DFT results

Sn diffusion along the Σ9 (221)[1-10] symmetric tilt grain boundary in fcc Rh was studied in RPBE (remark: the same calculation in r2SCAN missed its lab check), where its diffusion barrier of the Sn_RhV_Rh pair along [1-10] equals 1.41 eV, its diffusion barrier of the Sn_RhV_Rh pair along [11-4] equals 1.70 eV, its migration energy of the Sn interstitial or interstitialcy along [1-10] equals 0.86 eV and its migration energy of the Sn interstitial or interstitialcy along [11-4] equals 1.32 eV.